Relaxed structures from a DFT study of the reaction SiH3(NiPr2) → SiH3* + NiPr2* (dissociative adsorption) on bare GaN(10-10)

They can include metastable forms, forms that only their symmetry keeps from distorting, and reference structures, such as a clean host or a free molecule. Many lattices were held, and may come from another functional. Learned potentials proposed many of the starting structures, and made any amorphous part.

A slab (6 C, 48 Ga, 17 H, 49 N and 1 Si atoms), relaxed in r2SCAN+rVV10 with the first 48 atoms held:
121
Lattice="10.8451 0 0 -4.9375 9.0948 0 0 0 27.5" pbc="T T F"
N 8.517 0.959 6
N 0.464 2.475 6
N 3.256 3.991 6
N 6.048 5.507 6
N -2.005 7.022 6
N 0.787 8.538 6
Ga 1.319 0.9 6.248
Ga 4.111 2.416 6.248
Ga 6.903 3.932 6.249
Ga -1.15 5.448 6.248
Ga 1.642 6.963 6.248
Ga 4.434 8.479 6.248
Ga 6.825 0.746 6.797
Ga -1.228 2.262 6.797
Ga 1.564 3.777 6.797
Ga 4.356 5.293 6.797
Ga -3.697 6.809 6.797
Ga -0.904 8.325 6.797
N 3.105 0.939 6.881
N 5.897 2.455 6.882
N -2.155 3.97 6.882
N 0.637 5.486 6.881
N 3.429 7.002 6.881
N -4.624 8.518 6.881
N 7.118 0.207 8.729
N -0.935 1.723 8.729
N 1.857 3.238 8.729
N 4.649 4.754 8.729
N -3.404 6.27 8.729
N -0.612 7.786 8.729
Ga -0.011 0.02 8.779
Ga 2.781 1.536 8.779
Ga 5.574 3.052 8.779
Ga -2.48 4.567 8.779
Ga 0.313 6.083 8.779
Ga 3.105 7.599 8.779
N 1.699 0.199 9.649
Ga 8.215 1.515 9.622
N 4.491 1.715 9.649
Ga 0.163 3.03 9.622
N 7.283 3.232 9.65
Ga 2.955 4.546 9.622
N -0.77 4.747 9.649
Ga 5.747 6.062 9.622
N 2.023 6.262 9.649
Ga -2.306 7.577 9.622
N 4.815 7.778 9.649
Ga 0.486 9.093 9.622
Ga 1.394 0.763 11.504
N 8.528 0.967 11.49
Ga 4.187 2.281 11.507
N 0.464 2.472 11.481
Ga 6.984 3.783 11.511
N 3.24 3.986 11.491
Ga -1.068 5.301 11.509
N 6.047 5.499 11.479
Ga 1.72 6.818 11.508
N -2.001 7.021 11.479
Ga 4.507 8.341 11.509
N 0.796 8.54 11.481
Ga 4.333 5.322 12.345
Ga 7.13 6.838 12.34
Ga -0.916 8.361 12.341
Ga 6.819 0.782 12.356
N 3.092 0.967 12.4
Ga -1.226 2.298 12.393
N 5.881 2.479 12.41
Ga 1.525 3.794 12.391
N -2.167 3.994 12.399
N 0.624 5.512 12.401
N 3.415 7.029 12.407
N -4.638 8.543 12.4
N 4.66 4.726 14.244
N 7.453 6.237 14.23
N -0.59 7.765 14.234
N 7.134 0.188 14.256
Ga 2.798 1.515 14.308
N -0.904 1.719 14.276
Ga 5.597 3.021 14.337
N 1.837 3.208 14.285
Ga -2.442 4.53 14.312
Ga 0.328 6.04 14.32
Ga 3.113 7.565 14.337
Ga -4.934 9.092 14.312
Ga 5.343 0.15 14.872
Ga 8.153 1.654 14.917
Ga 2.868 4.686 14.87
Ga 5.667 6.208 14.857
Ga -2.377 7.708 14.85
N 1.706 0.191 15.125
N 7.285 3.244 15.145
N -0.779 4.775 15.144
N 4.814 7.785 15.142
N 4.481 1.725 15.164
Ga 0.092 3.143 15.151
N 2.014 6.272 15.155
H 1.971 1.702 16.749
H 8.821 1.308 16.929
H 3.536 3.329 16.983
H 8.635 3.782 17.047
H 2.121 4.455 17.058
H 0.019 0.029 17.216
N 0.248 2.66 17.386
C 2.619 3.598 17.527
H 0.088 4.75 17.533
C 1.731 2.354 17.594
Si 10.113 1.195 17.684
C -1.804 3.945 18.045
C -0.283 3.893 18.103
H -2.122 4.944 18.359
H 2.93 3.948 18.515
H 8.586 3.232 18.743
H 3.144 1.308 18.789
C 2.075 1.534 18.837
H 1.554 0.573 18.858
H 9.738 1.078 19.115
C 0.155 4.013 19.559
H 1.23 4.126 19.683
H 1.882 2.06 19.773
H -0.317 4.907 19.977
H -0.181 3.157 20.153

A slab (6 C, 48 Ga, 17 H, 49 N and 1 Si atoms), relaxed in r2SCAN+rVV10 with the first 48 atoms held:
121
Lattice="10.8451 0 0 -4.9375 9.0948 0 0 0 27.5" pbc="T T F"
N 8.517 0.959 6
N 0.464 2.475 6
N 3.256 3.991 6
N 6.048 5.507 6
N -2.005 7.022 6
N 0.787 8.538 6
Ga 1.319 0.9 6.248
Ga 4.111 2.416 6.248
Ga 6.903 3.932 6.249
Ga -1.15 5.448 6.248
Ga 1.642 6.963 6.248
Ga 4.434 8.479 6.248
Ga 6.825 0.746 6.797
Ga -1.228 2.262 6.797
Ga 1.564 3.777 6.797
Ga 4.356 5.293 6.797
Ga -3.697 6.809 6.797
Ga -0.904 8.325 6.797
N 3.105 0.939 6.881
N 5.897 2.455 6.882
N -2.155 3.97 6.882
N 0.637 5.486 6.881
N 3.429 7.002 6.881
N -4.624 8.518 6.881
N 7.118 0.207 8.729
N -0.935 1.723 8.729
N 1.857 3.238 8.729
N 4.649 4.754 8.729
N -3.404 6.27 8.729
N -0.612 7.786 8.729
Ga -0.011 0.02 8.779
Ga 2.781 1.536 8.779
Ga 5.574 3.052 8.779
Ga -2.48 4.567 8.779
Ga 0.313 6.083 8.779
Ga 3.105 7.599 8.779
N 1.699 0.199 9.649
Ga 8.215 1.515 9.622
N 4.491 1.715 9.649
Ga 0.163 3.03 9.622
N 7.283 3.232 9.65
Ga 2.955 4.546 9.622
N -0.77 4.747 9.649
Ga 5.747 6.062 9.622
N 2.023 6.262 9.649
Ga -2.306 7.577 9.622
N 4.815 7.778 9.649
Ga 0.486 9.093 9.622
Ga 1.397 0.764 11.506
N 8.528 0.97 11.489
Ga 4.182 2.279 11.511
N 0.465 2.473 11.481
Ga 6.987 3.785 11.513
N 3.236 3.986 11.494
Ga -1.071 5.301 11.51
N 6.048 5.501 11.48
Ga 1.717 6.815 11.509
N -2.003 7.02 11.478
Ga 4.511 8.345 11.505
N 0.787 8.535 11.479
Ga 6.81 0.781 12.337
Ga 4.332 5.322 12.341
Ga -3.713 6.839 12.345
Ga -0.924 8.36 12.347
N 3.087 0.969 12.413
Ga -1.223 2.305 12.39
N 5.881 2.48 12.404
Ga 1.522 3.793 12.4
N -2.167 3.999 12.41
N 0.619 5.51 12.406
N 3.418 7.03 12.393
N -4.635 8.546 12.4
N 7.129 0.181 14.229
N 4.657 4.726 14.241
N -3.389 6.242 14.239
N -0.604 7.757 14.239
Ga 0.006 0.001 14.31
Ga 2.788 1.516 14.339
N -0.908 1.721 14.273
Ga 5.591 3.021 14.333
N 1.828 3.211 14.302
Ga -2.441 4.536 14.333
Ga 0.316 6.033 14.324
Ga 3.125 7.572 14.313
Ga 5.343 0.14 14.856
Ga 8.136 1.659 14.853
Ga 2.864 4.697 14.861
Ga 5.668 6.204 14.857
Ga -2.389 7.721 14.872
N 4.491 1.714 15.145
N 7.28 3.24 15.145
N 2.02 6.284 15.119
N 4.819 7.782 15.126
N 1.691 0.203 15.161
Ga 0.083 3.123 15.194
N -0.778 4.77 15.176
H 9.687 0.54 16.61
H 2.579 2.928 16.724
H 8.811 3.031 16.991
H 1.281 5.244 17.195
H 8.081 0.801 17.327
H 1.013 1.051 17.322
N -0.01 2.879 17.419
C 9.159 0.967 17.464
C 9.406 2.451 17.709
C 2.441 2.564 17.744
H 3.208 1.801 17.885
Si 0.187 4.608 17.941
H -1.084 5.346 17.876
C 1.064 1.948 17.95
H 9.44 0.349 18.32
H 2.635 3.382 18.445
H 7.783 2.589 19.081
C 8.852 2.82 19.09
H -1.903 3.883 19.318
C 0.934 1.54 19.416
H 0.577 4.552 19.379
H 0.059 0.924 19.614
H 1.813 0.944 19.674
H 9.311 2.251 19.898
H 0.913 2.406 20.082

A slab (6 C, 48 Ga, 17 H, 49 N and 1 Si atoms), relaxed in r2SCAN+rVV10 with the first 48 atoms held:
121
Lattice="10.8451 0 0 -4.9375 9.0948 0 0 0 27.5" pbc="T T F"
N 8.517 0.959 6
N 0.464 2.475 6
N 3.256 3.991 6
N 6.048 5.507 6
N -2.005 7.022 6
N 0.787 8.538 6
Ga 1.319 0.9 6.248
Ga 4.111 2.416 6.248
Ga 6.903 3.932 6.249
Ga -1.15 5.448 6.248
Ga 1.642 6.963 6.248
Ga 4.434 8.479 6.248
Ga 6.825 0.746 6.797
Ga -1.228 2.262 6.797
Ga 1.564 3.777 6.797
Ga 4.356 5.293 6.797
Ga -3.697 6.809 6.797
Ga -0.904 8.325 6.797
N 3.105 0.939 6.881
N 5.897 2.455 6.882
N -2.155 3.97 6.882
N 0.637 5.486 6.881
N 3.429 7.002 6.881
N -4.624 8.518 6.881
N 7.118 0.207 8.729
N -0.935 1.723 8.729
N 1.857 3.238 8.729
N 4.649 4.754 8.729
N -3.404 6.27 8.729
N -0.612 7.786 8.729
Ga -0.011 0.02 8.779
Ga 2.781 1.536 8.779
Ga 5.574 3.052 8.779
Ga -2.48 4.567 8.779
Ga 0.313 6.083 8.779
Ga 3.105 7.599 8.779
N 1.699 0.199 9.649
Ga 8.215 1.515 9.622
N 4.491 1.715 9.649
Ga 0.163 3.03 9.622
N 7.283 3.232 9.65
Ga 2.955 4.546 9.622
N -0.77 4.747 9.649
Ga 5.747 6.062 9.622
N 2.023 6.262 9.649
Ga -2.306 7.577 9.622
N 4.815 7.778 9.649
Ga 0.486 9.093 9.622
Ga 1.398 0.76 11.509
N 8.507 0.958 11.484
Ga 4.181 2.282 11.491
N 0.473 2.48 11.487
Ga 6.976 3.792 11.505
N 3.255 3.992 11.475
Ga -1.074 5.309 11.512
N 6.038 5.503 11.487
Ga 1.72 6.823 11.508
N -1.999 7.03 11.487
Ga 4.512 8.34 11.512
N 0.788 8.534 11.471
Ga 9.598 2.291 12.342
Ga -3.712 6.839 12.348
Ga 6.798 0.744 12.383
N 3.111 0.965 12.41
N 5.872 2.462 12.401
Ga 1.557 3.831 12.372
N 8.668 3.995 12.406
Ga 4.314 5.329 12.372
N 0.617 5.522 12.407
N 3.411 7.04 12.406
Ga -0.89 8.347 12.387
N -4.633 8.548 12.412
N 9.919 1.698 14.244
Ga 5.619 3.049 14.248
N 1.881 3.22 14.242
N 4.649 4.726 14.235
N 7.087 0.189 14.254
Ga 2.754 1.494 14.263
Ga 8.379 4.54 14.333
Ga 0.351 6.065 14.338
N 7.449 6.25 14.251
Ga 3.105 7.563 14.339
N -0.581 7.8 14.26
Ga 5.911 9.084 14.342
Ga 0.081 3.186 14.847
Ga 8.127 1.637 14.868
Ga 5.65 6.216 14.865
Ga -2.365 7.719 14.876
N 7.272 3.224 15.141
Ga 2.921 4.613 15.12
N -0.776 4.761 15.14
N 2.043 6.24 15.136
N 1.707 0.207 15.16
N 4.466 1.777 15.215
N 4.801 7.796 15.159
Ga 0.502 9.068 15.273
H 5.748 4.552 16.497
H 1.35 3.047 16.817
H 0.692 8.73 16.783
Si 4.203 2.174 16.882
N 3.285 3.75 17.133
H 1.33 5.625 17.144
H 3.407 1.105 17.499
C 5.504 4.988 17.471
H 5.766 6.053 17.489
H 5.471 2.343 17.618
C 1.852 3.556 17.658
H 3.509 5.763 17.655
H 0.056 4.685 17.905
C 4.037 4.834 17.9
C 1.131 4.877 17.915
H 6.183 4.473 18.154
H 1.93 1.588 18.64
C 1.65 2.618 18.852
H 1.391 5.289 18.893
H 0.581 2.627 19.083
C 4.046 4.659 19.416
H 2.177 2.949 19.746
H 4.47 3.689 19.693
H 4.692 5.433 19.841
H 3.067 4.763 19.876

A slab (6 C, 48 Ga, 17 H, 49 N and 1 Si atoms), relaxed in r2SCAN+rVV10 with the first 48 atoms held:
121
Lattice="10.8451 0 0 -4.9375 9.0948 0 0 0 27.5" pbc="T T F"
N 8.517 0.959 6
N 0.464 2.475 6
N 3.256 3.991 6
N 6.048 5.507 6
N -2.005 7.022 6
N 0.787 8.538 6
Ga 1.319 0.9 6.248
Ga 4.111 2.416 6.248
Ga 6.903 3.932 6.249
Ga -1.15 5.448 6.248
Ga 1.642 6.964 6.248
Ga 4.434 8.479 6.248
Ga 6.825 0.746 6.797
Ga -1.228 2.262 6.797
Ga 1.564 3.777 6.797
Ga 4.356 5.293 6.797
Ga -3.697 6.809 6.797
Ga -0.904 8.325 6.797
N 3.105 0.939 6.881
N 5.898 2.455 6.882
N -2.156 3.97 6.882
N 0.637 5.486 6.881
N 3.429 7.002 6.882
N -4.624 8.518 6.882
N 7.118 0.207 8.729
N -0.935 1.723 8.729
N 1.857 3.238 8.729
N 4.649 4.754 8.729
N -3.404 6.27 8.729
N -0.612 7.786 8.729
Ga -0.011 0.02 8.779
Ga 2.781 1.536 8.779
Ga 5.574 3.052 8.779
Ga -2.48 4.567 8.779
Ga 0.313 6.083 8.779
Ga 3.105 7.599 8.779
N 1.699 0.199 9.649
Ga 8.215 1.515 9.622
N 4.491 1.715 9.649
Ga 0.162 3.03 9.622
N 7.283 3.232 9.65
Ga 2.955 4.546 9.622
N -0.77 4.747 9.649
Ga 5.746 6.062 9.622
N 2.023 6.262 9.649
Ga -2.306 7.578 9.622
N 4.815 7.778 9.649
Ga 0.486 9.093 9.622
Ga 1.394 0.763 11.504
N 8.527 0.968 11.49
Ga 4.187 2.282 11.507
N 0.464 2.472 11.481
Ga 6.984 3.784 11.512
N 3.24 3.987 11.492
Ga -1.068 5.301 11.509
N 6.046 5.5 11.48
Ga 1.72 6.818 11.509
N -2.002 7.021 11.48
Ga 4.507 8.341 11.509
N 0.795 8.54 11.481
Ga 4.332 5.323 12.347
Ga 7.13 6.839 12.342
Ga -0.917 8.361 12.343
Ga 6.818 0.782 12.355
N 3.092 0.968 12.4
Ga -1.226 2.299 12.393
N 5.88 2.479 12.41
Ga 1.525 3.795 12.393
N -2.168 3.995 12.399
N 0.624 5.513 12.402
N 3.414 7.03 12.409
N -4.638 8.544 12.401
N 4.66 4.727 14.246
N 7.452 6.239 14.233
N -0.591 7.765 14.236
N 7.132 0.188 14.255
Ga 2.797 1.516 14.308
N -0.905 1.719 14.276
Ga 5.596 3.022 14.337
N 1.837 3.209 14.286
Ga -2.443 4.532 14.313
Ga 0.327 6.04 14.323
Ga 3.112 7.566 14.338
Ga -4.936 9.093 14.313
Ga 5.342 0.15 14.874
Ga 8.152 1.654 14.913
Ga 2.868 4.686 14.873
Ga 5.666 6.21 14.863
Ga -2.378 7.71 14.855
N 1.705 0.193 15.126
N 7.285 3.244 15.145
N -0.78 4.775 15.145
N 4.813 7.786 15.144
N 4.481 1.725 15.164
Ga 0.09 3.143 15.154
N 2.013 6.272 15.157
H 1.974 1.705 16.742
H 8.825 1.303 16.932
H 3.532 3.337 16.97
H 8.632 3.774 17.047
H 2.117 4.462 17.062
H 0.025 0.026 17.215
N 0.25 2.658 17.381
C 2.619 3.602 17.522
H 0.085 4.749 17.528
C 1.733 2.356 17.588
Si 10.118 1.191 17.683
C -1.804 3.94 18.044
C -0.283 3.89 18.099
H -2.123 4.94 18.354
H 2.938 3.946 18.51
H 8.587 3.229 18.744
H 1.567 0.57 18.845
H 3.152 1.317 18.782
C 2.081 1.535 18.829
H 9.749 1.077 19.115
C 0.157 4.011 19.555
H 1.232 4.127 19.675
H 1.883 2.056 19.766
H -0.317 4.903 19.974
H -0.174 3.154 20.149

A slab (6 C, 48 Ga, 17 H, 49 N and 1 Si atoms), relaxed in r2SCAN+rVV10 with the first 48 atoms held:
121
Lattice="10.8451 0 0 -4.9375 9.0948 0 0 0 27.5" pbc="T T F"
N 8.517 0.959 6
N 0.464 2.475 6
N 3.256 3.991 6
N 6.048 5.507 6
N -2.005 7.022 6
N 0.787 8.538 6
Ga 1.319 0.9 6.248
Ga 4.111 2.416 6.248
Ga 6.903 3.932 6.249
Ga -1.15 5.448 6.248
Ga 1.642 6.963 6.248
Ga 4.434 8.479 6.248
Ga 6.825 0.746 6.797
Ga -1.228 2.262 6.797
Ga 1.564 3.777 6.797
Ga 4.356 5.293 6.797
Ga -3.697 6.809 6.797
Ga -0.904 8.325 6.797
N 3.105 0.939 6.881
N 5.897 2.455 6.882
N -2.155 3.97 6.882
N 0.637 5.486 6.881
N 3.429 7.002 6.881
N -4.624 8.518 6.881
N 7.118 0.207 8.729
N -0.935 1.723 8.729
N 1.857 3.238 8.729
N 4.649 4.754 8.729
N -3.404 6.27 8.729
N -0.612 7.786 8.729
Ga -0.011 0.02 8.779
Ga 2.781 1.536 8.779
Ga 5.574 3.052 8.779
Ga -2.48 4.567 8.779
Ga 0.313 6.083 8.779
Ga 3.105 7.599 8.779
N 1.699 0.199 9.649
Ga 8.215 1.515 9.622
N 4.491 1.715 9.649
Ga 0.163 3.03 9.622
N 7.283 3.232 9.65
Ga 2.955 4.546 9.622
N -0.77 4.747 9.649
Ga 5.747 6.062 9.622
N 2.023 6.262 9.649
Ga -2.306 7.577 9.622
N 4.815 7.778 9.649
Ga 0.486 9.093 9.622
Ga 1.398 0.763 11.506
N 8.509 0.959 11.489
Ga 4.183 2.284 11.495
N 0.474 2.481 11.482
Ga 6.975 3.791 11.508
N 3.256 3.991 11.474
Ga -1.077 5.305 11.509
N 6.038 5.501 11.483
Ga 1.72 6.821 11.504
N -1.999 7.029 11.49
Ga 4.515 8.341 11.508
N 0.789 8.537 11.48
Ga -1.238 2.294 12.345
Ga 7.128 6.836 12.345
Ga 6.801 0.756 12.38
N 3.109 0.966 12.411
N 5.873 2.467 12.413
Ga 1.562 3.829 12.382
N 8.669 3.993 12.41
Ga 4.316 5.323 12.383
N 0.614 5.518 12.391
N 3.415 7.038 12.389
Ga -0.898 8.351 12.38
N -4.631 8.548 12.408
N -0.916 1.699 14.246
N 1.877 3.241 14.236
N 4.637 4.739 14.238
N 7.453 6.242 14.248
N 7.115 0.179 14.271
Ga 2.736 1.524 14.261
Ga 5.608 3.082 14.267
Ga -2.461 4.535 14.341
Ga 0.358 6.037 14.312
Ga 3.119 7.536 14.308
N -0.586 7.774 14.274
Ga -4.93 9.083 14.338
Ga 8.145 1.653 14.864
Ga 0.102 3.185 14.869
Ga 5.652 6.198 14.868
Ga -2.383 7.715 14.864
N -0.772 4.754 15.144
N 2.023 6.266 15.118
N 4.811 7.785 15.14
Ga 0.492 9.083 15.138
N 1.713 0.209 15.15
N 4.481 1.733 15.152
N 7.27 3.224 15.154
Ga 2.914 4.622 15.249
H 3.256 3.987 16.656
Si 4.417 1.837 16.874
H 0.521 6.646 16.933
H 2.539 7.757 16.923
N 5.296 0.234 17.238
H 7.077 1.254 17.186
H -1.458 8.371 17.212
H 3.078 1.696 17.471
H 5.249 2.889 17.479
C 6.657 0.478 17.849
C -0.052 6.88 17.833
C 2.652 8.369 17.821
H -0.899 6.19 17.876
C -0.568 8.313 17.863
H 3.69 8.713 17.858
H 0.588 6.674 18.694
H 2.487 7.721 18.684
C 6.639 1.097 19.246
C -1.056 8.667 19.267
H 3.577 0.616 19.363
H 7.622 1.534 19.437
H 5.898 1.89 19.355
H -1.926 8.045 19.494
H 6.463 0.343 20.015
H -0.297 8.45 20.019

A slab (6 C, 48 Ga, 17 H, 49 N and 1 Si atoms), relaxed in r2SCAN+rVV10 with the first 48 atoms held:
121
Lattice="10.8451 0 0 -4.9375 9.0948 0 0 0 27.5" pbc="T T F"
N 8.517 0.959 6
N 0.464 2.475 6
N 3.256 3.991 6
N 6.048 5.507 6
N -2.005 7.022 6
N 0.787 8.538 6
Ga 1.319 0.9 6.248
Ga 4.111 2.416 6.248
Ga 6.903 3.932 6.249
Ga -1.15 5.448 6.248
Ga 1.642 6.964 6.248
Ga 4.434 8.479 6.248
Ga 6.825 0.746 6.797
Ga -1.228 2.262 6.797
Ga 1.564 3.777 6.797
Ga 4.356 5.293 6.797
Ga -3.697 6.809 6.797
Ga -0.904 8.325 6.797
N 3.105 0.939 6.881
N 5.898 2.455 6.882
N -2.156 3.97 6.882
N 0.637 5.486 6.881
N 3.429 7.002 6.882
N -4.624 8.518 6.882
N 7.118 0.207 8.729
N -0.935 1.723 8.729
N 1.857 3.238 8.729
N 4.649 4.754 8.729
N -3.404 6.27 8.729
N -0.612 7.786 8.729
Ga -0.011 0.02 8.779
Ga 2.781 1.536 8.779
Ga 5.574 3.052 8.779
Ga -2.48 4.567 8.779
Ga 0.313 6.083 8.779
Ga 3.105 7.599 8.779
N 1.699 0.199 9.649
Ga 8.215 1.515 9.622
N 4.491 1.715 9.649
Ga 0.162 3.03 9.622
N 7.283 3.232 9.65
Ga 2.955 4.546 9.622
N -0.77 4.747 9.649
Ga 5.746 6.062 9.622
N 2.023 6.262 9.649
Ga -2.306 7.578 9.622
N 4.815 7.778 9.649
Ga 0.486 9.093 9.622
Ga 1.401 0.763 11.51
N 8.512 0.959 11.484
Ga 4.182 2.284 11.496
N 0.478 2.482 11.483
Ga 6.974 3.791 11.511
N 3.256 3.99 11.475
Ga -1.075 5.305 11.51
N 6.035 5.5 11.486
Ga 1.721 6.818 11.505
N -2.003 7.027 11.486
Ga 4.513 8.337 11.509
N 0.788 8.533 11.47
Ga -1.236 2.296 12.339
Ga 7.126 6.834 12.346
Ga 6.798 0.757 12.361
N 3.112 0.97 12.421
N 5.869 2.468 12.42
Ga 1.566 3.825 12.389
N 8.669 3.994 12.412
Ga 4.315 5.315 12.392
N 0.618 5.514 12.396
N 3.416 7.03 12.394
Ga -0.899 8.352 12.367
N -4.632 8.547 12.407
N 7.123 0.176 14.228
N -0.916 1.704 14.239
N 1.883 3.246 14.249
N 7.449 6.244 14.25
N -0.595 7.764 14.239
Ga 2.747 1.527 14.284
Ga 5.6 3.072 14.282
Ga -2.464 4.538 14.343
N 4.625 4.732 14.257
Ga 0.358 6.035 14.317
Ga 3.119 7.533 14.312
Ga -4.932 9.087 14.333
Ga 8.139 1.658 14.831
Ga 0.102 3.185 14.873
Ga 5.649 6.195 14.873
Ga -2.388 7.725 14.854
N 1.704 0.218 15.149
N 4.812 7.787 15.142
Ga 0.516 9.036 15.1
N 4.506 1.69 15.195
N 7.267 3.225 15.155
N -0.774 4.755 15.153
N 2.007 6.289 15.153
Ga 2.898 4.632 15.282
H 7.48 0.724 16.659
H 3.214 3.997 16.694
H -1.15 7.009 16.711
Si 4.527 1.733 16.922
N 5.537 0.187 17.224
H 2.569 7.407 17.276
H -2.074 8.455 17.318
H 5.229 2.866 17.535
C 7.007 0.408 17.602
H 3.225 1.496 17.573
C -1.347 7.675 17.564
H 3.864 8.407 17.918
C 2.79 8.217 17.98
H 7.221 2.519 18.102
H 0.665 7.384 18.103
C -0.032 8.223 18.106
H -1.801 7.034 18.324
C 7.286 1.544 18.588
H 8.307 1.427 18.961
H 2.561 7.898 19.001
H 6.614 1.54 19.446
C -0.213 8.705 19.543
H 4.092 0.502 19.59
H 0.739 8.927 20.024
H -0.701 7.921 20.127

A slab (6 C, 48 Ga, 17 H, 49 N and 1 Si atoms), relaxed in r2SCAN+rVV10 with the first 48 atoms held:
121
Lattice="10.8451 0 0 -4.9375 9.0948 0 0 0 27.5" pbc="T T F"
N 8.517 0.959 6
N 0.464 2.475 6
N 3.256 3.991 6
N 6.048 5.507 6
N -2.005 7.022 6
N 0.787 8.538 6
Ga 1.319 0.9 6.248
Ga 4.111 2.416 6.248
Ga 6.903 3.932 6.249
Ga -1.15 5.448 6.248
Ga 1.642 6.963 6.248
Ga 4.434 8.479 6.248
Ga 6.825 0.746 6.797
Ga -1.228 2.262 6.797
Ga 1.564 3.777 6.797
Ga 4.356 5.293 6.797
Ga -3.697 6.809 6.797
Ga -0.904 8.325 6.797
N 3.105 0.939 6.881
N 5.897 2.455 6.882
N -2.155 3.97 6.882
N 0.637 5.486 6.881
N 3.429 7.002 6.881
N -4.624 8.518 6.881
N 7.118 0.207 8.729
N -0.935 1.723 8.729
N 1.857 3.238 8.729
N 4.649 4.754 8.729
N -3.404 6.27 8.729
N -0.612 7.786 8.729
Ga -0.011 0.02 8.779
Ga 2.781 1.536 8.779
Ga 5.574 3.052 8.779
Ga -2.48 4.567 8.779
Ga 0.313 6.083 8.779
Ga 3.105 7.599 8.779
N 1.699 0.199 9.649
Ga 8.215 1.515 9.622
N 4.491 1.715 9.649
Ga 0.163 3.03 9.622
N 7.283 3.232 9.65
Ga 2.955 4.546 9.622
N -0.77 4.747 9.649
Ga 5.747 6.062 9.622
N 2.023 6.262 9.649
Ga -2.306 7.577 9.622
N 4.815 7.778 9.649
Ga 0.486 9.093 9.622
Ga 1.394 0.764 11.506
N 8.517 0.956 11.481
Ga 4.189 2.27 11.509
N 0.448 2.47 11.491
Ga 6.984 3.784 11.508
N 3.253 3.984 11.478
Ga -1.071 5.3 11.51
N 6.051 5.504 11.479
Ga 1.714 6.826 11.507
N -1.997 7.023 11.481
Ga 4.509 8.341 11.506
N 0.798 8.547 11.49
Ga 1.539 3.805 12.346
Ga 4.336 5.323 12.339
Ga -3.709 6.841 12.343
Ga 6.828 0.784 12.392
N 3.088 0.965 12.409
Ga 9.579 2.279 12.393
N 5.884 2.479 12.398
N -2.168 3.996 12.402
N 0.623 5.514 12.408
N 3.414 7.028 12.4
Ga -0.913 8.364 12.353
N -4.637 8.545 12.401
N 1.865 3.209 14.245
N 4.658 4.722 14.23
N -3.383 6.247 14.235
Ga 0.004 -0.001 14.309
N 7.148 0.202 14.276
Ga 2.806 1.505 14.336
N 9.889 1.692 14.286
Ga 5.608 3.016 14.312
Ga 8.379 4.523 14.321
Ga 0.32 6.052 14.337
Ga 3.116 7.574 14.313
N -0.598 7.768 14.254
Ga 5.359 0.14 14.916
Ga 0.073 3.171 14.872
Ga 2.872 4.691 14.858
Ga 5.675 6.193 14.851
Ga -2.389 7.728 14.873
N 4.492 1.729 15.146
N 7.272 3.259 15.144
N 2.02 6.268 15.144
N 4.82 7.77 15.126
N 1.689 0.208 15.163
Ga 8.142 1.628 15.152
N -0.78 4.757 15.155
H 10.023 0.184 16.749
H 1.09 8.888 16.929
H 0.746 1.808 16.992
H 5.845 2.272 17.048
H -0.666 2.936 17.062
H 3.132 7.607 17.214
N 8.301 1.143 17.386
C -0.172 2.078 17.533
H 8.145 3.233 17.538
C 9.783 0.835 17.596
Si 2.382 8.773 17.683
C 6.251 2.431 18.047
C 7.771 2.375 18.106
H 5.934 3.428 18.364
H 0.136 2.427 18.523
H 5.793 1.716 18.742
C 10.125 0.011 18.837
H -4.588 8.877 18.788
H 4.664 8.147 18.856
H 2.006 8.655 19.113
C 8.207 2.491 19.563
H 9.283 2.597 19.688
H 9.935 0.536 19.774
H 7.74 3.386 19.982
H 7.866 1.636 20.155
